Crystal; Theory; Interfacial separation [angstrom]
Re(0001)/NiSi2(110) (fluorite type) stack; r2SCAN+rVV10; 2.06
NiAl(110)/Ta3N5(011) (pseudobrookite type) stack; r2SCAN+rVV10; 1.05
In(101) on MgAl2O4(001) (spinel structure); r2SCAN+rVV10; 2.92
Sr(111) on Al-ended AlB2(0001) (aluminium diboride structure); r2SCAN+rVV10; 2.79
Au(001)/SiC(10−10) (4H structure) stack; r2SCAN+rVV10; 1.79
CuZn(110)/GaN(10−10) (wurtzite type) stack; r2SCAN+rVV10; 2.09
Nb(110) on CaF2(111) (fluorite structure); r2SCAN+rVV10; 2.36
Ir(001) on LaAlO3(11−20) (rhombohedral perovskite structure); r2SCAN+rVV10; 1.60